[DFT-r2SCAN] BaLaMg₂Ru (P4/mmm, tetragonal): C11 = 72.8 GPa, C12 = 6.3 GPa, C13 = 21.5 GPa, C33 = 130 GPa, C44 = 19.8 GPa, C66 = 9.3 GPa
[r2SCAN+rVV10] MgHgSe2 (Pna21): C44 = 12.2 GPa, C55 = 12.0 GPa, C66 = 13.2 GPa
[DFT-r2SCAN] YCo2GaC (Cmcm): C44 = 53.9 GPa, C55 = 101 GPa, C66 = 68.3 GPa
[DFT-r2SCAN] Rh₅GeB₂ (Immm, orthorhombic): C44 = 89.2 GPa, C55 = 125 GPa, C66 = 60.1 GPa
[DFT-r2SCAN] ordered Zr₀.₅Ti₀.₅V₂ (I4̄m2, tetragonal): C11 = 145 GPa, C12 = 107 GPa, C13 = 90.8 GPa, C33 = 148 GPa, C44 = 10.0 GPa, C66 = 5.8 GPa
[DFT-r2SCAN] Ti2Co3Zn2 (R-3m): C11 = 224 GPa, C12 = 78.8 GPa, C13 = 70.9 GPa, C33 = 239 GPa, C44 = 22.3 GPa, C14 = 13.7 GPa
[DFT-r2SCAN] MgCrON (P4/mmm, tetragonal): C11 = 350 GPa, C12 = 131 GPa, C13 = 85.0 GPa, C33 = 538 GPa, C44 = 167 GPa, C66 = 147 GPa
[DFT-r2SCAN] Zr2ON2 (P1): C44 = 101 GPa, C55 = 97.0 GPa, C66 = 96.5 GPa, C14 = 1.5 GPa, C15 = 1.9 GPa, C16 = -0.8 GPa